zinc-blende GaP (F-43m), Mg on Ga's site next to a vacancy of P, charge -1, spin 1/2, about Cs symmetry, nucleus: Ga with 3 P at 2.38 to 2.41 Å, with the most spin
functional: DD-PBE0 on HSE06 geometries
remark: the isotropic part lacks core polarization
Fermi contact term for ⁶⁹Ga: 1732 MHz
Ga-69 dipolar hyperfine constant A_dip (A∥ = A_iso + 2A_dip): 67.2 MHz

bare (001) surface of C54-TiSi2, N atom (bonded to 2 C and Ti; one of 2 alike) of intact adsorbed Ti(NMe2)4, θ = 0.64 nm⁻²
functional: r2SCAN+rVV10
remark: the thin slab distorts; the surface is metastable, as it has a lower form; partly dissociated, with a bond stretched by over 18%
shortest N–C bond length: 1.44 Å
longest N–C bond length: 1.45 Å
length of the N–Ti bond: 1.96 Å
vertical distance above the highest heavy atom of the adsorbate-free surface: 3.4 Å

bare Pd(111), F atom (in F5W; bonded to W; F-W 1.89 Å; one of 4 alike) of the adsorbed product of the step WF6 → WF5* + F*, coverage 0.95 per nm²
functional: r2SCAN+rVV10
remark: the product may have lower forms
vertical distance above the highest heavy atom of the adsorbate-free surface: 2.5 Å

In_P point defect near the interface of a coherent In0.5Ga0.5As epilayer on InP(001), d = 8.1 Å from interface 1 into InP, NN: 4 In
functional: DFT-HSE06
remark: one site in one model; one charge is only metastable; not converged with the cell's size; this method missed its lab check
defect transition level above the valence band of In0.5Ga0.5As for charge +2 → +1, without lattice relaxation after the transition: 0.09 eV
reorganisation energy released in charge state +1 after vertical charge transition from +2: 0.30 eV
mass-weighted displacement ΔQ between charge states +2 and +1: 5.7 amu^½ Å

iridium silicide IrSi (Pnma), Cd(Si) center
functional: DFT-r2SCAN
q_Bader(Cd): 0.46 e
Cd magnetic moment: 0 μB
relaxation volume ΔV_rel: 7.8 Å^3
shortest cadmium-iridium distance: 2.66 Å
shortest cadmium-silicon distance: 2.76 Å

cubic Y2O3 (Ia-3), Zn on Y's site, charge -2, spin 1/2, on the Y site with 6 O at a mean 2.28 Å, about C1 symmetry, nucleus: O with 4 Y at 2.22 to 2.29 Å, 3.67 Å from the atom with the most spin
functional: PBEsol on HSE06 geometries
remark: this charge is never the stable one
¹⁷O isotropic hyperfine coupling constant: -14.6 MHz
axial component of the ¹⁷O hyperfine tensor, (A∥ − A_iso)/2: -3.40 MHz
¹⁷O quadrupole coupling constant: -0.89 MHz
spin-up minus spin-down electron count in the atom's Voronoi cell: 0.052 electrons

sapphire (Al2O3), Zr(Al)–Zr(Al) center, charge -1, spin 1/2, about Ci symmetry, nucleus: Al with 6 O at 1.74 to 2.05 Å, 3.33 Å from the atom with the most spin, mean of 2 alike
functional: DFT-HSE06
remark: the isotropic part lacks core polarization
aluminum-27 A-tensor principal value closest to zero: 16.6 MHz
²⁷Al principal hyperfine constant Aii (middle in magnitude): 16.7 MHz
largest-magnitude principal value of the ²⁷Al hyperfine tensor: 19.9 MHz

InGaZnO4 (P2/m), N on O's site next to Sn on In's site, with its cations ordered, on the In site with 6 O neighbours at a mean 2.19 Å and the O site with 3 In + 1 Zn neighbours at a mean 2.12 Å, net spin 2 μB at charge +2 and 1 μB at charge +1, in a metastable form at charge +1
functional: DD-r2SCAN
remark: one charge is never the lowest (negative U); the pair isn't bound at some charges; such barriers missed their lab check, and real ones can be far lower
Marcus-theory energy barrier to electron capture, initial charge +2: 0.97 eV
nonradiative hole capture barrier in the Marcus approximation, charge state +1 before capture: 0.00 eV